## Ge<sub>2</sub>Ni<sub>3</sub> (P-6m2)
DFT (PBEsol) results
enthalpy of formation: -0.3 eV atom⁻¹

## BiS<sub>4</sub>Ta (Cm)
DFT (PBE) results
remark: doubtful
D(E) averaged from about 0.2 eV below to about 0.2 eV above E<sub>F</sub>: 0.269 states/eV per atom

## Al5As3Sb2 (R3m)
MACE-MPA-0 (machine-learned potential) results
enthalpy of formation: -0.3 eV atom⁻¹

## rhombohedral BN, 2D form, 4L
DFT-LDA results
remark: doubtful
EA: 1.8 eV
measured: BN (cubic, F-43m): electron affinity = -0.3 eV